Calculated properties

DFT-PBE run on hexagonal BeNiCe in P-62m, No. 189 finished: volumetric mass density = 7.14 g/cm³, E_hull (compound itself excluded from the hull) = 90 meV per atom, atomisation energy per atom = 4.51 eV atom⁻¹, D(E_F) = 1.24 per eV per atom
DFT-r2SCAN run on tetragonal TiHfKN3 in I4mm, No. 107 finished: volumetric mass density = 6.06 g/cm³, E_hull (compound itself excluded from the hull) = -45 meV per atom, atomisation energy per atom = 5.90 eV atom⁻¹